| Crystal | Symmetry | Theory | Remark | Formation energy [eV/atom] | expt. |
|---|---|---|---|---|---|
| BiAcKCsTe4 | P2/m, monoclinic | r2SCAN | - | -1.22 | - |
| Mg3N2 | P63/mmc | HSE06 | - | -0.71 | Mg3N2 (Ia-3): formation enthalpy = -461.2 kJ/mol (298 K) |
| Ga6Au5Ag3 | Amm2, orthorhombic | PBEsol | - | -0.06 | - |
| Mo4NbTa3 | Im-3m, cubic | LDA | doubtful: it includes the strain energy of another functional's geometry | -0.15 | - |
| As4TeS5 | Cm, monoclinic | r2SCAN+D3(BJ) | - | -0.13 | - |
| Ni3Pt2Co2 | R3m, rhombohedral | PBEsol | - | 0.03 | - |
| Sn8AuPd | P2/c, monoclinic | LDA | doubtful: it includes the strain energy of another functional's geometry | -0.18 | - |
| Al5GaSe6 | Cm | rVV10 | doubtful: it relaxed to a cell whose proportions differ from the given one's by over 8% | -0.70 | - |
| B8C4SeS3 | C2 | PBEsol | - | -0.16 | - |
| Ca2PN3 | Cmce, orthorhombic | AM05 | doubtful: it includes the strain energy of another functional's geometry | -1.32 | - |
| NiIrSrSb2 | P4/nmm, tetragonal | BLYP | doubtful: it includes the strain energy of another functional's geometry | -0.47 | - |
| PdNiSi | P-62m, hexagonal | LDA | - | -0.59 | - |